formula & system & theory & remark & result \\
\hline
Nb(CH$_2$) surface species on a NbSi$_2$(10-12) slab with silicon termination & - & RPBE//rev-vdW-DF2 & the same calculation in rev-vdW-DF2 missed its lab check & formation energy (against Nb(s), CH4(g) and H2(g)) 0.99 eV \\
amorphous phase of InGaZnO$_4$ (3 K/ps quench) & Ga atom (with a share of the trapped electrons; neighbours O at 1.85, 1.91 and 1.95 Å; nearest metal Ga at 2.37 Å; 1.92 Å from the defect) at an O vacancy (charge 0; the missing O was bonded to 3 Ga; nearest metals Ga at 1.7 Å, Ga at 1.9 Å, Ga at 2.4 Å, Ga at 2.8 Å and Zn at 3.3 Å) & DFT-r2SCAN & such values missed their lab check; a learned potential made the glass & quadrupole coupling C_Q of ⁷¹Ga -33.3 MHz; field-gradient asymmetry η 0.24 \\